First-principles data

[ωB97M-V//PBE0-D3(BJ)] gas-phase reaction Sn(OiPr)2 → Sn(OH)(OiPr) + propene (remark: not checked against measurements): one-step enthalpy of the transition state relative to the reactants at 298 K = 255.3 kJ mol⁻¹, activation Gibbs energy ΔG‡ at 298 K and 1 bar for a single step = 251 kJ mol⁻¹, activation Gibbs energy ΔG‡ at 500 K and 1 bar for a single step = 249 kJ mol⁻¹, activation Gibbs energy ΔG‡ at 700 K and 1 bar for a single step = 246 kJ mol⁻¹
[PBE0-D3(BJ)//ωB97X-D3(BJ)] gas-phase protolysis Si(CH3)3(N(CH3)2) + HCOOH → Si(CH3)3(OCHO) + HN(CH3)2 (remark: the same calculation in ωB97M-V missed its lab check on activation energies): ΔH‡ (298 K, singlet path, vs. separated reactants) = 7.7 kJ mol⁻¹
[r2SCAN-D4//PBE0-D3(BJ)] the gas-phase reaction Hf(NMe2)3(OMe) → HfH(NMe2)3 + HCHO (remark: not checked against measurements; the saddle lies below the separated products): one-step enthalpy of the transition state relative to the reactants at 298 K = 243.6 kJ mol⁻¹
[ωB97M-V//ωB97X-D3(BJ)] the gas-phase reaction MoO2Br2 + Si(OOH)(OSiH3)3 → MoO2(OOSi(OSiH3)3)Br + HBr, second reactant: a molecular model of a hydroperoxide; surface modeled: silica (remark: not checked against measurements; another of the model's groups binds in the highest saddle, which may lie too low): ΔH‡ (298 K, singlet path, vs. separated reactants) = 30.5 kJ mol⁻¹
[ωB97M-V//ωB97X-D3(BJ)] gas-phase addition reaction of RuO4 with CH3OH giving RuO2(OHCH2O)(OH) (remark: not checked against measurements; spin-contaminated): ΔH‡ (298 K, singlet path, vs. separated reactants) = 71.1 kJ mol⁻¹
[r2SCAN-D4//ωB97X-D3(BJ)] RhCl3 + HI → RhCl2I + HCl (gas-phase protonolysis) (remark: the same calculation in ωB97M-V missed its lab check on activation energies; a ground state's spin is unsure): ΔH‡ (298 K, singlet path, vs. separated reactants) = -51.8 kJ mol⁻¹
[r2SCAN-D4//ωB97X-D3(BJ)] the gas-phase oxidative addition CuCp + Si2H6 → Cu(SiH3)2Cp (remark: the same calculation in ωB97M-V missed its lab check on activation energies): ΔH‡ (298 K, singlet path, vs. separated reactants) = -131.3 kJ mol⁻¹
[ωB97M-V//ωB97X-D3(BJ)] gas-phase reaction Al(CH3CH(CH3)O)(CH3)2 + SiH(OSiH3)3 → AlH(CH3CH(CH3)O)(CH3) + Si(CH3)(OSiH3)3, second reactant: a molecular model of a hydride; surface modeled: silica (remark: not checked against measurements): ΔH‡ (298 K, singlet path, vs. separated reactants) = 83.7 kJ mol⁻¹